Calculated properties

When Ga1 In1 Mo1 O6 (P321) is calculated with r²SCAN, the E_f is -1.97 eV per atom. When F1 O2 V1 (Cc) is calculated with HSE, the theoretical bandgap energy is 3.31 eV.